Relaxed structures from a DFT study of interstitial C near the interface of amorphous Al2O3 on amorphous InGaZn4O7

They can include metastable forms and reference structures, such as a clean host or a free molecule. Learned potentials proposed many of the starting structures, and made any amorphous part.

A periodic cell (Al52CGa11In11O155Zn44), relaxed in r2SCAN:
274
Lattice="11 0 0 0 11 0 0 0 25.5228" pbc="T T T"
Al 3.634 1.402 0.045
O 8.616 7.846 0.135
O 5.781 4.074 0.284
Ga 6.806 0.637 0.369
Al 10.552 4.545 0.408
Zn 10.628 7.934 0.436
O 9.532 1.083 0.453
Zn 5.179 8.917 0.458
In 7.453 5.934 0.586
O 7.066 9.833 0.564
Zn 3.815 4.09 0.742
O 3.277 8.907 0.748
O 3.096 5.751 1.314
O 5.973 7.362 1.368
O 3.99 2.077 1.681
O 6.953 1.282 2.096
O 0.811 7.748 2.096
In 7.841 8.511 2.107
O 10.883 4.498 2.189
Zn 8.954 1.919 2.313
Zn 1.363 5.861 2.317
In 6.016 3.202 2.425
O 8.063 3.644 2.371
Zn 4.518 6.625 2.402
O 8.374 6.482 2.456
Zn 2.381 8.954 2.548
Zn 10.711 0.25 2.978
Ga 3.041 1.068 3.016
O 9.596 9.482 3.02
O 1.671 10.755 3.045
Zn 0.243 2.748 3.244
O 4.959 4.912 3.251
Zn 10.648 7.902 3.64
O 3.811 7.995 3.603
In 9.049 4.904 3.674
O 6.991 9.566 3.667
O 4.391 0.075 3.752
Zn 6.327 0.545 3.81
O 2.172 2.526 3.788
O 2.003 5.561 4.322
O 5.566 2.521 4.411
Zn 5.318 8.936 4.46
In 3.451 3.939 4.623
Ga 8.697 10.049 4.659
Zn 5.834 5.781 4.801
O 10.283 3.468 4.863
O 9.996 6.447 4.94
O 10.354 0.127 5.005
O 1.034 8.46 4.953
Zn 2.681 7.329 5.072
Zn 1.174 10.4 5.154
O 7.69 0.478 5.324
O 7.638 5.076 5.324
Zn 4.353 0.612 5.643
O 6.394 7.428 5.574
In 0.486 4.958 5.711
Ga 8.178 6.911 5.935
O 8.948 8.7 5.897
Zn 9.511 1.627 5.969
O 4.705 4.719 6.043
O 2.514 0.319 6.196
In 6.516 3.274 6.185
O 5.067 9.817 6.176
O 1.919 3.66 6.646
In 10.808 8.077 6.673
O 3.344 7.738 6.836
Zn 6.668 10.849 6.894
O 5.432 1.497 7.043
Zn 1.559 1.732 6.985
O 8.232 2.466 7.168
Zn 5.415 8.205 7.25
O 0.616 6.245 7.41
Zn 2.92 9.638 7.374
O 10.783 1.544 7.645
O 0.911 9.497 7.619
O 8.778 6.895 7.756
Zn 4.713 5.168 7.931
O 6.268 4.061 8.2
Zn 2.393 6.846 8.229
O 6.768 9.622 8.391
Ga 2.021 3.867 8.515
O 5.635 6.785 8.532
Zn 4.255 1.208 8.557
Zn 9.736 2.908 8.553
Zn 0.113 10.895 8.655
Zn 7.004 2.363 8.788
Zn 7.325 5.641 8.844
O 2.596 2.151 8.911
Zn 10.264 5.75 8.913
O 3.895 10.319 8.933
O 3.171 5.146 9.117
In 8.354 8.528 9.16
O 0.435 4.067 9.396
O 8.812 4.486 9.351
O 9.552 10.153 9.671
O 5.709 1.397 9.929
O 2.426 7.696 9.899
O 8.581 2.046 10.07
Zn 5.699 10.233 10.056
O 10.459 7.139 10.254
O 1.188 10.986 10.297
O 7.543 7.086 10.424
Zn 5.534 7.287 10.393
In 2.856 9.611 10.676
Ga 8.576 0.368 10.799
In 2.172 1.709 10.992
Ga 8.425 3.677 11.099
Ga 1.1 7.248 11.055
Zn 3.48 5.114 11.18
O 6.603 3.89 11.338
O 4.777 8.845 11.256
O 7.206 10.316 11.3
Ga 5.418 2.454 11.389
Zn 0.411 4.392 11.358
Zn 10.798 9.978 11.407
O 3.726 3.193 11.563
Zn 8.995 6.925 11.72
O 3.509 0.308 11.811
O 9.611 4.924 11.841
O 4.94 6.134 11.928
O 1.71 5.745 12.045
O 1.194 8.797 12.042
O 9.762 0.398 12.191
O 0.71 2.653 12.158
O 9.389 8.617 12.646
Zn 6.453 5.284 12.756
O 8.436 2.623 12.876
Zn 4.705 7.825 12.966
Zn 7.728 9.551 12.996
O 5.626 1.593 13.128
Ga 10.164 1.963 13.123
Al 4.11 0.493 13.426
O 7.978 6.191 13.601
Zn 0.005 8.528 13.67
Zn 9.638 5.242 13.786
O 2.998 7.477 13.886
Zn 4.283 3.228 13.989
Al 1.988 6.018 13.999
Ga 7.092 2.404 14.103
Zn 1.549 2.642 14.128
O 6.317 8.283 14.095
O 2.695 4.374 14.218
O 0.206 6.613 14.219
O 3.17 1.622 14.288
O 6.158 4.046 14.317
O 4.197 9.936 14.347
O 0.175 1.21 14.416
O 10.481 3.686 14.397
O 7.176 10.603 14.586
O 1.22 9.562 14.823
Al 7.537 7.261 14.956
Al 2.836 8.854 14.963
Al 5.769 9.71 15.237
Al 0.345 10.933 15.524
O 7.754 1.857 15.762
O 9.017 7.758 15.808
Al 8.101 0.148 15.949
O 9.681 10.375 15.932
Al 5.864 4.72 16.042
O 4.314 5.63 16
O 1.794 5.925 15.991
Al 0.165 6.64 16.041
O 4.567 3.192 16.124
Al 10.709 3.72 16.112
Al 2.939 4.36 16.115
O 1.447 3.192 16.244
O 6.78 6.329 16.23
O 5.265 0.133 16.561
O 10.071 5.366 16.613
O 3.14 8.307 16.608
O 6.348 8.862 16.692
Al 9.704 8.9 16.918
O 0.907 0.426 17.038
O 7.362 4.106 16.981
O 0.301 8.126 17.039
Al 4.809 1.768 17.122
O 9.802 2.814 17.257
Al 3.475 6.417 17.383
Al 1.569 1.91 17.48
Al 7.897 2.471 17.538
Al 8.494 5.331 17.546
O 7.668 0.004 17.692
Al 6.349 7.404 17.782
O 3.052 4.614 17.922
Al 1.871 8.535 17.868
O 3.245 1.552 17.966
Al 6.017 10.208 17.955
O 6.098 2.351 18.259
O 4.979 6.459 18.445
O 7.714 6.556 18.583
O 2.369 7.042 18.616
O 9.388 9.352 18.599
O 2.291 9.953 18.798
O 1.036 2.836 18.89
O 5.796 8.777 19.029
O 8.753 1.808 19.104
Al 10.137 3.014 19.098
O 9.121 4.529 19.124
Al 8.838 0.031 19.199
Al 3.301 0.322 19.235
O 5.057 0.158 19.314
Al 2.403 4.007 19.39
Al 5.732 3.059 19.837
O 0.696 8.307 19.931
Al 9.977 8.486 20.004
O 6.412 4.681 20.142
Al 5.155 5.92 20.118
O 10.727 0.071 20.16
O 1.185 5.099 20.195
Al 8.151 5.612 20.173
O 3.911 3.066 20.259
Al 1.998 6.851 20.33
Al 1.244 9.991 20.337
O 7.614 10.489 20.436
O 9.285 7 20.458
Al 4.898 8.637 20.544
Al 6.061 0.244 20.818
O 2.393 0.384 20.758
O 3.551 5.631 20.764
O 10.527 2.932 20.935
O 3.183 8.337 20.91
O 6.306 1.998 21.131
O 5.739 7.197 21.231
Al 10.616 1.264 21.51
Al 0.535 4.212 21.554
O 9.601 9.183 21.619
O 5.121 9.987 21.642
O 8.943 1.042 21.904
Al 3.739 2.844 22.049
O 8.355 5.592 22.06
O 1.722 6.705 22.15
Al 8.994 7.312 22.186
O 1.189 9.608 22.228
Al 8.303 10.35 22.151
O 2.039 3.483 22.317
Al 2.317 0.232 22.534
Al 7.527 1.896 22.574
Al 3.304 5.629 22.577
Al 2.621 8.318 22.66
O 3.846 1.239 22.762
O 6.75 0.287 22.895
O 0.735 1.069 22.928
O 4.559 4.239 22.869
O 7.6 8.117 22.908
O 10.72 4.804 23.009
Al 5.896 7.428 23.085
O 7.303 3.546 23.209
O 4.069 7.12 23.286
O 10.352 7.512 23.327
Al 10.63 9.311 23.295
Al 8.876 4.567 23.376
Al 5.043 10.604 23.39
O 3.237 9.93 23.538
Al 0.719 6.406 23.745
O 8.988 10.041 23.816
Al 5.934 4.374 24.003
O 8.799 1.905 24.097
Al 1.765 3.617 24.135
O 2.268 5.309 24.081
O 5.777 9 24.111
O 6.406 6.055 24.152
O 1.816 7.939 24.293
Al 7.745 8.989 24.549
O 3.192 2.924 24.851
Zn 0.333 1.064 24.979
O 0.302 9.742 24.964
O 5.105 0.533 25.071
O 8.931 4.71 25.149
Al 2.125 9.637 25.075
C 8.552 1.332 25.166
O 0.449 3.185 25.194
Zn 3.076 6.874 25.282
O 2.195 0.413 25.513
O 0.231 6.096 25.473

A periodic cell (Al52CGa11In11O155Zn44), relaxed in r2SCAN:
274
Lattice="11 0 0 0 11 0 0 0 25.5228" pbc="T T T"
O 2.105 0.342 0.009
Al 3.553 1.368 0.035
Zn 3.492 4.365 0.043
O 8.529 7.8 0.146
O 5.474 3.933 0.157
Ga 6.645 0.599 0.35
Zn 0.522 1.373 0.369
Al 10.606 4.591 0.411
Zn 2.215 7.011 0.419
Zn 10.483 7.901 0.438
Zn 5.08 8.724 0.39
O 6.975 9.796 0.558
In 7.517 5.863 0.679
O 3.182 8.868 0.787
O 2.965 5.601 1.43
O 5.984 7.251 1.426
Zn 8.665 2.345 1.631
O 3.87 1.934 1.681
O 10.513 1.57 2.042
O 6.781 1.386 2.074
O 0.872 7.619 2.09
In 7.739 8.513 2.102
O 7.72 4.019 2.158
O 10.8 4.512 2.203
In 5.667 3.208 2.283
Zn 4.45 6.526 2.368
O 8.672 6.641 2.535
Zn 1.343 5.709 2.601
Zn 2.373 8.915 2.653
Zn 10.764 10.88 2.913
O 9.535 9.383 2.991
Ga 3.048 0.978 3.064
O 1.705 10.68 3.083
Zn 0.37 2.826 3.284
O 4.868 4.903 3.334
Zn 10.494 7.713 3.54
O 3.797 7.911 3.625
In 8.946 4.881 3.668
O 6.949 9.587 3.672
Zn 6.324 0.608 3.792
O 4.417 10.996 3.795
O 2.19 2.448 3.87
O 5.434 2.521 4.423
O 1.95 5.478 4.46
Zn 5.243 8.986 4.451
Ga 8.642 10.027 4.638
In 3.447 3.869 4.708
O 10.198 3.411 4.777
Zn 5.747 5.793 4.835
O 10.292 0.146 4.884
O 0.936 8.39 4.856
O 9.955 6.35 5.045
Zn 2.615 7.309 5.089
O 7.655 0.47 5.336
O 7.567 5.055 5.306
Zn 1.048 10.331 5.313
O 6.36 7.425 5.582
Zn 4.351 0.63 5.654
In 0.386 4.865 5.787
Zn 9.452 1.595 5.937
Ga 8.13 6.893 5.948
O 8.917 8.673 5.857
O 4.673 4.71 6.115
O 2.506 0.309 6.18
In 6.468 3.272 6.187
O 5.023 9.802 6.216
In 10.767 7.986 6.619
O 1.866 3.624 6.678
O 3.298 7.733 6.835
Zn 6.643 10.826 6.901
Zn 1.556 1.693 7.017
O 5.434 1.492 7.063
O 8.22 2.489 7.146
Zn 5.4 8.182 7.253
Zn 2.953 9.645 7.349
O 0.595 6.208 7.448
O 0.842 9.55 7.416
O 10.75 1.517 7.607
O 8.756 6.899 7.76
Zn 4.708 5.149 7.996
O 6.271 4.056 8.225
Zn 2.381 6.825 8.231
O 6.768 9.618 8.402
Zn 9.732 2.891 8.544
Ga 2.01 3.858 8.54
O 5.625 6.783 8.548
Zn 4.26 1.206 8.58
Zn 0.104 10.861 8.626
Zn 7.011 2.355 8.782
O 2.595 2.142 8.908
Zn 7.325 5.637 8.861
O 3.889 10.319 8.934
Zn 10.263 5.745 8.955
O 3.146 5.149 9.147
In 8.354 8.527 9.171
O 8.818 4.482 9.348
O 0.424 4.037 9.418
O 9.56 10.149 9.665
O 5.719 1.397 9.939
O 2.382 7.739 9.866
O 8.585 2.049 10.064
Zn 5.711 10.238 10.063
O 10.453 7.16 10.263
O 1.191 10.978 10.258
O 7.548 7.083 10.435
Zn 5.543 7.291 10.406
In 2.867 9.618 10.683
Ga 8.593 0.374 10.796
In 2.168 1.706 10.986
Ga 8.444 3.683 11.102
Ga 1.098 7.269 11.062
Zn 3.487 5.118 11.218
O 6.623 3.909 11.341
O 4.785 8.853 11.254
O 7.23 10.313 11.297
Ga 5.433 2.479 11.386
Zn 0.426 4.408 11.377
Zn 10.809 9.986 11.402
O 3.733 3.196 11.539
Zn 9 6.95 11.741
O 3.506 0.319 11.812
O 9.623 4.942 11.841
O 4.956 6.144 11.945
O 1.721 5.773 12.048
O 1.212 8.818 12.049
O 9.789 0.42 12.178
O 0.735 2.667 12.156
O 9.418 8.648 12.652
Zn 6.486 5.306 12.762
O 8.464 2.64 12.875
Zn 4.746 7.846 12.977
Zn 7.755 9.579 13.006
O 5.654 1.614 13.119
Ga 10.192 1.981 13.122
Al 4.135 0.53 13.415
O 8.012 6.228 13.605
Zn 0.029 8.577 13.689
Zn 9.676 5.279 13.792
O 3.024 7.523 13.873
Zn 4.315 3.261 14.018
Al 2.019 6.064 14.011
Ga 7.121 2.419 14.105
Zn 1.578 2.683 14.135
O 6.351 8.317 14.096
O 2.73 4.42 14.219
O 0.238 6.659 14.226
O 3.2 1.662 14.279
O 6.189 4.066 14.316
O 4.238 9.979 14.329
O 0.21 1.243 14.412
O 10.532 3.723 14.385
O 7.218 10.631 14.591
O 1.255 9.616 14.83
Al 2.873 8.91 14.935
Al 7.579 7.306 14.962
Al 5.799 9.753 15.243
Al 0.386 10.991 15.546
O 7.801 1.88 15.756
O 9.058 7.809 15.82
O 9.728 10.416 15.945
Al 8.14 0.173 15.961
Al 5.899 4.756 16.04
O 4.355 5.679 15.993
O 1.84 5.993 15.995
O 4.599 3.233 16.136
Al 10.756 3.763 16.103
Al 2.977 4.41 16.126
Al 0.202 6.693 16.051
O 1.494 3.246 16.249
O 6.837 6.357 16.229
O 5.313 0.162 16.554
O 10.103 5.408 16.586
O 3.204 8.391 16.58
O 6.377 8.889 16.688
Al 9.746 8.947 16.941
O 7.399 4.137 16.956
O 0.943 0.51 17.051
Al 4.848 1.794 17.122
O 0.35 8.181 17.051
O 9.859 2.838 17.235
Al 3.505 6.467 17.386
Al 1.622 1.989 17.517
Al 7.948 2.516 17.522
Al 8.515 5.383 17.511
O 7.72 0.003 17.701
Al 6.389 7.443 17.786
Al 1.943 8.636 17.818
O 3.084 4.689 17.922
O 3.29 1.561 17.953
Al 6.059 10.24 17.96
O 6.167 2.352 18.229
O 5.019 6.496 18.427
O 7.751 6.595 18.573
O 2.421 7.166 18.615
O 9.456 9.39 18.628
O 2.274 10.009 18.834
O 1.108 2.929 18.923
O 5.847 8.808 19.033
O 8.779 1.862 19.084
Al 10.181 3.059 19.067
O 9.152 4.563 19.067
Al 8.905 0.089 19.217
O 5.088 0.181 19.322
Al 3.325 0.365 19.257
Al 2.51 4.171 19.467
Al 5.828 3.035 19.818
Al 9.988 8.493 20.033
O 6.474 4.672 20.104
O 1.127 5.269 20.073
Al 8.187 5.613 20.145
Al 5.187 5.885 20.076
O 0.715 8.382 20.091
O 10.702 0.19 20.16
O 4.034 3.018 20.191
Al 1.981 6.952 20.318
O 9.327 6.986 20.448
Al 1.191 10.108 20.378
Al 4.951 8.601 20.542
O 7.686 10.566 20.464
O 3.553 5.529 20.635
Al 6.095 0.236 20.826
O 2.394 0.436 20.769
O 10.51 3.022 20.893
O 3.228 8.316 20.968
O 6.383 1.989 21.136
O 5.805 7.147 21.177
Al 0.538 4.331 21.408
Al 10.698 1.385 21.549
O 9.556 9.153 21.64
O 5.182 9.95 21.63
O 9.052 1.078 22.036
Al 3.816 2.784 21.958
O 2.177 3.686 22.033
O 8.436 5.551 22.037
O 1.789 6.626 22.14
Al 9.021 7.297 22.18
Al 8.361 10.395 22.18
O 0.949 10.019 22.33
Al 3.26 5.424 22.529
Al 2.288 0.318 22.562
Al 7.555 1.871 22.593
O 3.92 1.183 22.681
Al 2.901 8.115 22.75
O 4.619 4.141 22.824
O 6.774 0.269 22.915
O 0.959 1.602 22.894
O 10.815 4.681 23.009
O 7.611 8.006 22.951
Al 5.94 7.284 23.072
O 7.371 3.517 23.227
O 4.167 6.898 23.151
O 10.414 7.46 23.288
Al 8.919 4.546 23.371
Al 10.601 9.294 23.361
Al 5.016 10.572 23.36
O 3.203 9.88 23.494
Al 0.803 6.347 23.695
Al 1.49 3.286 23.808
O 8.963 9.991 23.859
Al 5.949 4.308 23.989
O 2.229 5.089 24.067
O 5.73 8.903 24.081
O 6.48 5.958 24.207
O 1.908 7.863 24.243
O 8.722 1.908 24.259
Al 7.678 8.946 24.538
O 2.962 2.729 24.672
Al 2.077 9.591 25.034
O 4.956 0.411 25.051
O 9.011 4.764 25.135
O 0.261 9.524 25.079
O 0.387 3.181 25.231
C 8.28 1.642 25.364
O 0.304 6.135 25.454

A periodic cell (Al52CGa11In11O155Zn44, charge +2), relaxed in HSE06:
274
Lattice="11 0 0 0 11 0 0 0 25.5228" pbc="T T T"
Al 3.694 1.451 0.005
Zn 0.591 1.325 0.275
Al 10.722 4.574 0.297
O 8.63 7.736 0.265
Zn 2.195 7.093 0.444
Zn 5.146 8.629 0.409
Ga 6.659 0.474 0.522
O 6.113 4.415 0.521
Zn 10.565 7.943 0.58
O 7.004 9.694 0.56
O 3.263 8.899 0.763
In 7.81 5.741 0.887
O 2.995 5.666 1.393
Zn 8.68 2.196 1.53
O 6.066 7.222 1.461
O 4.087 1.951 1.653
O 10.498 1.527 1.879
O 6.882 1.327 2.125
O 10.93 4.468 2.075
O 0.913 7.629 2.111
In 7.765 8.441 2.166
O 7.933 3.85 2.278
Zn 4.495 6.502 2.381
In 5.825 3.189 2.469
Zn 1.407 5.674 2.584
O 8.682 6.551 2.655
Zn 2.456 8.959 2.663
O 1.778 10.75 2.849
O 9.583 9.348 2.948
Zn 10.838 10.86 2.871
Ga 3.132 1.013 3
Zn 0.395 2.807 3.168
O 4.906 4.882 3.369
Zn 10.555 7.718 3.628
O 3.834 7.914 3.628
O 6.99 9.586 3.666
O 4.441 0.049 3.828
O 2.258 2.484 3.765
In 9.013 4.795 3.799
Zn 6.361 0.602 3.904
O 5.617 2.512 4.456
O 2.003 5.479 4.462
Zn 5.32 8.925 4.482
Ga 8.688 10.002 4.608
O 10.313 3.368 4.746
In 3.448 3.879 4.712
O 10.316 0.141 4.813
Zn 5.776 5.737 4.904
O 0.96 8.39 4.912
O 10.057 6.27 5.06
Zn 2.646 7.336 5.103
O 7.725 0.401 5.394
O 7.613 5.055 5.379
Zn 0.936 10.288 5.485
O 6.361 7.397 5.603
Zn 4.287 0.502 5.718
O 8.99 8.579 5.723
In 0.47 4.825 5.789
Zn 9.461 1.539 5.968
Ga 8.126 6.883 5.967
O 4.684 4.637 6.135
O 2.453 0.238 6.249
O 5.086 9.762 6.214
In 6.481 3.226 6.262
O 1.905 3.587 6.701
In 10.756 7.88 6.664
O 3.289 7.734 6.875
Zn 6.649 10.807 6.938
O 5.405 1.451 7.054
Zn 1.579 1.674 7.093
O 8.228 2.451 7.176
Zn 5.386 8.169 7.292
O 0.625 6.135 7.476
O 0.748 9.494 7.456
Zn 2.862 9.595 7.458
O 10.751 1.472 7.612
O 8.819 6.959 7.751
Zn 4.719 5.116 8.021
O 6.275 4.026 8.258
Zn 2.388 6.796 8.271
O 6.779 9.598 8.446
Zn 4.269 1.183 8.602
Zn 9.742 2.855 8.572
Ga 2.011 3.848 8.567
O 5.637 6.752 8.565
Zn 0.066 10.834 8.676
Zn 7.035 2.349 8.841
Zn 7.322 5.617 8.909
O 2.608 2.14 8.951
Zn 10.279 5.713 8.996
O 3.877 10.302 8.962
O 3.153 5.128 9.169
In 8.362 8.52 9.205
O 0.427 3.995 9.444
O 8.819 4.467 9.356
O 9.54 10.137 9.724
O 2.365 7.761 9.877
O 5.715 1.39 9.96
O 8.6 2.036 10.098
Zn 5.721 10.227 10.101
O 10.461 7.142 10.282
O 1.202 10.968 10.273
O 7.555 7.076 10.443
Zn 5.545 7.282 10.424
In 2.873 9.616 10.723
Ga 8.593 0.372 10.856
In 2.163 1.691 11.01
Ga 8.447 3.672 11.122
Ga 1.099 7.274 11.079
Zn 3.484 5.105 11.25
O 4.782 8.842 11.274
Ga 5.434 2.464 11.405
O 6.627 3.89 11.359
Zn 0.429 4.387 11.409
Zn 10.822 10 11.432
O 7.215 10.343 11.356
O 3.742 3.186 11.613
Zn 9.007 6.94 11.75
O 3.482 0.318 11.857
O 9.622 4.93 11.851
O 4.955 6.137 11.956
O 1.714 5.772 12.055
O 1.204 8.814 12.073
O 9.803 0.422 12.217
O 0.759 2.652 12.193
O 9.397 8.626 12.684
Zn 6.479 5.295 12.774
O 8.462 2.623 12.876
Zn 4.728 7.827 12.996
Zn 7.748 9.563 13.034
O 5.647 1.611 13.134
Ga 10.198 1.988 13.157
Al 4.143 0.517 13.445
O 7.996 6.202 13.637
Zn 0.016 8.556 13.703
Zn 9.666 5.262 13.799
O 2.996 7.516 13.881
Zn 4.282 3.276 13.968
Al 1.99 6.064 14.014
Ga 7.109 2.429 14.09
Zn 1.599 2.637 14.173
O 2.7 4.426 14.232
O 0.214 6.635 14.235
O 6.316 8.253 14.167
O 6.172 4.062 14.336
O 4.227 9.95 14.335
O 0.22 1.225 14.434
O 3.243 1.634 14.369
O 10.488 3.686 14.39
O 7.174 10.585 14.611
Al 2.848 8.904 14.932
O 1.226 9.598 14.873
Al 7.581 7.274 14.99
Al 5.775 9.693 15.27
Al 0.342 10.971 15.562
O 7.763 1.863 15.734
O 9.062 7.777 15.84
Al 8.101 0.16 15.95
O 9.681 10.394 15.938
O 4.366 5.708 15.996
O 1.823 6.018 16.004
O 4.533 3.257 16.121
Al 10.707 3.743 16.101
Al 2.956 4.434 16.112
Al 5.864 4.732 16.052
Al 0.157 6.681 16.055
O 1.456 3.253 16.248
O 6.928 6.316 16.326
O 5.267 0.089 16.553
O 10.051 5.389 16.574
O 3.186 8.396 16.582
O 6.401 8.89 16.738
Al 9.714 8.943 16.942
Al 4.727 1.726 16.959
O 7.315 4.097 17.029
O 0.824 0.498 17.092
O 0.306 8.165 17.075
O 9.803 2.816 17.221
Al 3.471 6.516 17.349
Al 1.547 1.971 17.488
Al 7.903 2.469 17.501
Al 8.425 5.4 17.458
O 7.712 0.049 17.707
Al 6.41 7.488 17.844
Al 1.901 8.644 17.788
O 3.217 1.483 17.872
O 3.066 4.733 17.899
Al 6.058 10.281 17.994
O 6.046 2.252 18.088
O 4.998 6.582 18.417
O 2.382 7.195 18.606
O 9.38 9.348 18.643
O 7.767 6.618 18.667
O 2.169 10.002 18.834
O 1.022 2.941 18.873
O 9.126 4.571 19.039
O 8.726 1.902 19.09
Al 10.129 3.055 19.058
O 5.937 8.86 19.097
Al 8.897 0.129 19.215
Al 3.258 0.339 19.232
O 5.027 0.194 19.396
Al 2.366 4.174 19.367
Al 5.465 3 19.517
O 3.746 3.011 20.007
Al 5.088 5.964 20.046
Al 9.896 8.354 19.992
O 6.2 4.563 20.079
O 1.072 5.281 20.055
Al 8.234 5.615 20.118
O 0.625 8.375 20.146
O 10.599 0.214 20.237
Al 1.971 6.967 20.302
Al 1.09 10.109 20.375
O 7.692 10.9 20.523
O 3.469 5.626 20.58
Al 4.995 8.689 20.575
O 9.392 6.815 20.708
O 2.327 0.411 20.755
Al 6.067 0.437 20.916
O 10.509 2.991 20.929
O 3.265 8.386 20.969
O 6 2.243 21.059
O 5.796 7.163 21.193
Al 0.494 4.361 21.4
O 9.238 9.119 21.458
Al 10.764 1.385 21.645
O 5.313 10.003 21.675
Al 3.847 2.759 21.792
O 7.896 5.099 21.838
Al 6.513 3.848 21.892
O 2.186 3.715 22.006
O 1.779 6.697 22.113
Al 8.382 10.512 22.143
Al 9.078 7.546 22.279
O 4.785 4.16 22.427
Al 3.252 5.403 22.419
O 0.866 10.093 22.376
Al 2.338 0.31 22.543
O 9.322 1.01 22.583
O 3.938 1.198 22.62
Al 2.905 8.118 22.729
O 10.616 4.952 22.833
O 6.847 0.359 22.938
O 1.093 1.625 22.908
O 4.13 6.86 23.137
Al 5.873 7.2 23.075
O 7.649 3.202 23.187
O 7.656 7.473 23.237
Al 8.887 4.529 23.28
O 10.478 7.647 23.308
Al 5.089 10.574 23.377
O 3.26 9.889 23.459
Al 7.989 1.565 23.614
Al 0.787 6.419 23.644
Al 10.684 9.408 23.564
Al 1.675 3.217 23.779
O 8.897 9.793 23.792
O 2.159 5.093 23.949
O 5.814 8.834 24.039
O 1.914 7.941 24.238
O 6.207 5.824 24.433
Al 7.698 8.754 24.605
O 3.156 2.848 24.677
O 5.091 0.458 25.025
Al 2.185 9.655 25.04
O 0.426 3.147 25.062
O 9.081 4.696 25.063
C 5.469 5.035 25.115
O 0.337 9.661 25.207
O 8.077 1.419 25.324
Zn 3.538 4.666 25.304
O 2.255 0.427 25.428
O 0.321 6.176 25.395
